Simulation summary

Q: What does LAK on r2SCAN geometries give for an O vacancy holding one H (charge 0; as H on metal; the missing O was bonded to 4 In; nearest metals In at 2.1 Å, In at 2.2 Å, In at 2.6 Å, In at 2.7 Å and Ga at 3.6 Å) in amorphous InGaZnO4 of low density (5.53 g/cm³) (remark: not checked against measurements; a learned potential made the glass; this form is never the stable one in HSE06)?
A: The standard deviation σ of the entire In, Ga and H hyperfine pattern in ESR is 281.5 mT, the residual In, Ga and H hyperfine-induced ESR width without the dominant nucleus (SD of the full spectrum about its centre) is 66.0 mT and the effective fraction of the ~170-atom cell over which the spin is delocalised (participation ratio) is 0.043.